Computed values

- Pb2ZrTiO6 (space group R3m), Se on O's site, on the 9b site with 1 Ti + 1 Zr neighbours at a mean 2.05 Å: r²SCAN with HSE06 band edges (remark: a lower state may be missing; an unsure finite-size correction; such peaks were too low in GaN) emission peak if radiative (electron capture at charge +6) 1.89 eV
- the reaction Ni(CH2CHCH2)2* → Ni(CH2CHCH2)(CH2CHCH)* + H* on Al/Ni-terminated NiAl(110) precovered with 6.4 CH3 per nm², 0.94 nm² cell: optB88-vdW//rev-vdW-DF2 (remark: the same calculation in rev-vdW-DF2 missed its lab check on clean surfaces' barriers; the barrier may be far too high, as the path may not begin at the reactant's lowest pose; it binds differently on the clean surface) energy of the transition state less that on the clean surface, both relative to the gas 0.75 eV
- YF3(010) facet, reaction Y* + 3 F* + SiBr4(g) → Y vacancy + YF2Br(g) + SiFBr3(g) at a top Y atom (originally bonded to 8 F), 1.66 nm² supercell: r²SCAN+rVV10 (remark: this method missed its lab check on which materials etch) overall reaction energy per atom removed 5.95 eV
- ZrO2(-111) (monoclinic, hydroxylated, bridging OH at 4.5 nm⁻²), C atom (bonded to 3 H and N; C-N 1.46 Å; one of 7 alike) of intact adsorbed Zr(NMe2)4, adsorption density 0.75 nm⁻²: r²SCAN ΔSCF on r²SCAN+rVV10 geometries (remark: not checked against measurements; a bond of the surface opens) core-level C 1s binding-energy shift (relative to C bonded to 3 H and N in gaseous Zr(NMe2)4, a mean over 8 such atoms) -1.03 eV, initial-state part of the C 1s shift (relative to C bonded to 3 H and N in gaseous Zr(NMe2)4, a mean over 8 such atoms) 0.20 eV, final-state (screening) part of the C 1s shift (relative to C bonded to 3 H and N in gaseous Zr(NMe2)4, a mean over 8 such atoms) -1.23 eV
- α-cristobalite SiO2(101) with 4.9 single silanols per nm², Cl atom (in ClHSSb; bonded to Sb) of the adsorbed product of the step O-SbCl2* + H2S → O-SbCl(SH)* + HCl (earlier: SbCl3 binds at O-H and loses Cl as HCl), coverage 0.61 per nm²: r²SCAN on r²SCAN+rVV10 geometries (remark: the product may have lower forms; less sure, as electrons probably drifted into a level that the hole pulls down) Bader charge of Cl (with the core hole, counting its charge) 0.11 e, adsorbate's gain of Bader electrons with the core hole (which overstates the charge transfer) 0.14
- B1 magnesia, Os(Mg) defect, total magnetic moment 3 μB for q = +3 and 2 μB for q = +2: DD-r²SCAN (remark: the carrier changes its orbital on the way; such barriers missed their lab check, and real ones can be far lower) classical capture barrier from the configuration-coordinate curves (hole capture at charge +2) 0.31 eV, Marcus capture barrier (hole capture at charge +2) 0.29 eV
- addition of C9H7NO to [SiO(OH)3]⁻ in water to give [Si(C9H6NO)(OH)4]⁻, ligand, in any protonation state: 8-hydroxyquinolinate: PBE0-D3(BJ)/SMD//B3LYP-D4 with no outer waters (remark: not checked against measurements, and ωB97M-V/SMD's mean absolute error on binding constants is 9.3 log units) log10 of the equilibrium constant at 25 °C -4.5
- amorphous Ga-Zn oxide (Ga:Zn = 1:5), O vacancy (charge +1; the missing O was bonded to 1 Ga and 3 Zn; nearest metals Ga at 1.7 Å, Zn at 2.0 Å, Zn at 2.6 Å, Zn at 2.8 Å and Ga at 3.2 Å): HSE06 on r²SCAN geometries (remark: not checked against measurements; a learned potential made the glass; this form is never the stable one in HSE06) standard deviation of the whole ESR pattern from In, Ga and H hyperfine splittings 83.7 mT, standard deviation of the whole ESR pattern from In, Ga and H hyperfine splittings (without the nucleus that adds most) 1.4 mT, participation ratio of the spin (as a share of a cell of about 150 atoms) 0.035